First-principles data

Measurements on Cr (Im-3m) find a mean surface energy of 2.3 J/m² (solid at melting point). DFT (r2SCAN) gives a (111)-oriented bcc chromium surface (11.4 Å slab) a surface energy of 3.78 J/m². MACE-MPA-0 (machine-learned potential) gives a Mn_Hg center (next to 1 Se and 3 Te) in ordered HgSe₀.₅Te₀.₅ [P3m1, no. 156] (1 of 18 replaced) a substitution energy of -0.20 eV. hybrid DFT (HSE06) gives a Vac_Te⁰ center (site 3 of 4) in BiSbSeTe₂ [P1, no. 1] (simulation box of 30 atoms) a theoretical widest gap near the Fermi level of 0.497 eV and a theoretical gap between filled and empty levels of 0.497 eV. DFT (PBEsol) predicts that LiNbO3-type zinc metagermanate has a volume of 9.6 Å³ per atom. RPBE predicts that the (100) surface of CdZn2S3 [I-4m2] (7.9 Å film) has an ionization potential of 5.93 eV. DFT (PBE) predicts that the (100) surface of CsFe2SiAs [I4mm] (5.5 Å film) has a work function of 2.25 eV. RPBE predicts that a neutral O vacancy (next to 2 Hf and 1 Zr) in HfZrO4 [Cmmm] (24-atom cell) has a theoretical widest gap near the Fermi level of 2.487 eV and a theoretical gap between filled and empty levels of 0.849 eV. DFT (PBEsol) predicts that PbCdTe₂ [R3̄m, no. 166] (remark: without LO-TO splitting) has a top optical phonon of 114 cm⁻¹. DFT (PBEsol) predicts that ordered Al₀.₂₅Ga₀.₇₅H₃ [R3̄m, no. 166] has a density of 2.143 g/cm³, a mean distance to the nearest neighbour of 1.735 Å, a lattice constant a of 6.481 Å, a lattice constant c of 15.87 Å, a mean distance from Al to its 6 nearest neighbours of 1.740 Å and a mean distance from Ga to its 6 nearest neighbours of 1.734 Å. DFT (r2SCAN) gives Pt3Si2 [Cmcm] (remark: doubtful: it includes the strain energy of another functional's geometry) an energy of formation of -0.67 eV per atom. PBE+D3(BJ) gives PtAsBr [P3m1] a volume of 21.9 Å³ per atom. DFT (LDA) gives a Cl_I center in Hg₂AsI [R3m, no. 160] (1 of 7 replaced) a density of states within about 0.4 eV of the Fermi level of 0.122 states/eV per atom.